1. ordered In0.4Al0.6N [R3m], (0001) plane strained biaxially by -1%: LDA mh* (harmonic average over directions) 0.571 m₀
2. Na2TeO3 [Pma2], +0.75% strain applied along the [100] axis: RPBE mh* (harmonic average over directions) 1.880 m₀
3. Na3AsSe4 [P-421c], (001) plane strained biaxially by +1.5%: PBEsol mh* (harmonic average over directions) 0.739 m₀, strain energy per atom 0.911 meV/atom, direction-averaged in-plane stress σip (positive for tension) 0.612 GPa
4. NbTaLi2O6 [R-3]: PBE mh* (harmonic average over directions) 1.847 m₀
5. Al4AsSb3 [R3m]: PBEsol mh* (harmonic average over directions) 0.183 m₀
6. NbBiPb2O6 [Amm2], +1% strain applied along the [001] axis: PBE (remark: doubtful) mh* (harmonic average over directions) 0.821 m₀
7. ordered Mg0.2Zn0.8S [R3m]: r2SCAN+D3(BJ) mh* (harmonic average over directions) 0.501 m₀
8. ordered Si0.75Ge0.25O2 [Pmmm], +1% strain applied along the [100] axis: PBEsol mh* (harmonic average over directions) 1.231 m₀, strain energy per atom 1.313 meV/atom, uniaxial stress (+ tensile, − compressive) 5.304 GPa
9. ScGa3In2N6 [P3m1]: PBEsol mh* (harmonic average over directions) 0.479 m₀
10. ordered GaP0.5As0.5 [Cm]: LDA mh* (harmonic average over directions) 0.157 m₀
11. ZnMgSSe [P3m1]: LDA mh* (harmonic average over directions) 0.384 m₀
12. ScInSi2O7 [C2]: PBE mh* (harmonic average over directions) 2.485 m₀
13. ScYSi2O7 [C2/c], ordered C2 structure with 33% unlike-atom pairs: PBEsol (remark: doubtful) mh* (harmonic average over directions) 2.905 m₀
14. TiHfLaNaO6 [F-43m]: PBEsol (remark: doubtful) mh* (harmonic average over directions) 1.387 m₀
15. ordered Cd0.4Zn0.6S [R3m]: WC mh* (harmonic average over directions) 0.439 m₀
16. MgGeN2 [P21/c], (010) plane strained biaxially by -1%: PBE mh* (harmonic average over directions) 0.838 m₀, strain energy per atom 1.424 meV/atom, direction-averaged in-plane stress σip (positive for tension) -1.739 GPa
17. MoW3Se5Te3 [Pm]: PBE+D3(BJ) (remark: doubtful) mh* (harmonic average over directions) 1.228 m₀
18. Pb2BaAs2O8 [P1]: PBEsol mh* (harmonic average over directions) 1.612 m₀
19. ordered Sc0.75Al0.25N [Pm]: r2SCAN+D3(BJ) mh* (harmonic average over directions) 0.418 m₀
20. zinc blende ZnS [F-43m], (001) plane strained biaxially by -1.2%: LDA mh* (harmonic average over directions) 0.350 m₀, strain energy per atom 1.700 meV/atom, direction-averaged in-plane stress σip (positive for tension) -1.258 GPa; vs measured: unstrained ZnS (zincblende, F-43m): hole mass 0.59 m_e (300 K)
21. 2H-InAgO2 [P63/mmc], (0001) plane strained biaxially by -1%: LDA (remark: doubtful) mh* (harmonic average over directions) 1.253 m₀
22. YIn4N5 [I4/m], +1.5% biaxial strain in the (001) plane, other dimensions held: mBJ mh* (harmonic average over directions) 0.651 m₀
23. BiSbSe3, free-standing 2D crystal, both in-plane lattice constants changed by +1.5%: LDA mh* (harmonic average over directions) 0.938 m₀, strain energy per atom 3.217 meV/atom, mean in-plane stress (σxx + σyy)/2 (negative in compression) 1.322 N/m
24. ordered GaSe0.5S0.5, free-standing 2D crystal, both in-plane lattice constants changed by +0.5%: LDA (remark: doubtful) mh* (harmonic average over directions) 2.881 m₀
25. AlGaIn2O6 [Cm]: PBE (remark: doubtful) mh* (harmonic average over directions) 0.683 m₀
26. InAlPAs [R3m], (11-20) plane strained biaxially by +1.6%: r2SCAN mh* (harmonic average over directions) 0.204 m₀
27. Sn2HfPb3O9 [Cmmm], at 6 GPa: r2SCAN mh* (harmonic average over directions) 0.590 m₀
28. ordered Hf0.25Zr0.75O2 [I-42m]: PBEsol (remark: doubtful) mh* (harmonic average over directions) 1.651 m₀
29. Zn6SeTe5 [P3m1]: PBEsol mh* (harmonic average over directions) 0.218 m₀
30. AlRbSiO4 [P63], in the KAlSiO4 lattice: PBEsol mh* (harmonic average over directions) 2.025 m₀
31. HfZrSi2O8 [I-4m2], -0.8% uniaxial strain along [100]: PBEsol mh* (harmonic average over directions) 2.232 m₀, strain energy per atom 0.928 meV/atom, uniaxial stress (+ tensile, − compressive) -3.099 GPa
32. geikielite (MgTiO3) [R-3]: PBE (remark: doubtful) mh* (harmonic average over directions) 2.375 m₀